## clean Cu(111) surface, HfCl4 adsorbed on a full inhibitor layer of ethanol (bound by EtOH → C2H5O* + ½ H2; 4.7 per nm²), less one molecule per cell,, 1.48 nm² supercell
optB88-vdW//r²SCAN+rVV10 results
remark: not checked against measurements; includes a rearrangement of the surface; the inhibitors move aside, over an unknown barrier
molecular adsorption energy (negative if bound): -2.31 eV

## a-SiO2 (4.1 OH/nm²), MoO2Cl2 adsorbed on a full inhibitor layer of bis(dimethylamino)dimethylsilane (bound by SiMe2(NMe2)2 + H* → SiC4H12N* + C2H7N; 2.1 per nm²), less one molecule per cell,, 1.45 nm² supercell
HSE06-D3(BJ)//r²SCAN+rVV10 results
remark: not checked against measurements; a better pose may have been missed; one patch of a glass that a learned potential made; the reference layer relaxed to a lower form; the slab has a lower form
molecular adsorption energy (negative if bound): -0.70 eV